RPBE predicts that the (101) surface of SrNi2As2 (I4/mmm) (7.6 Å film) has a density of states within about 0.2 eV of the Fermi level of 0.596 states/eV per atom.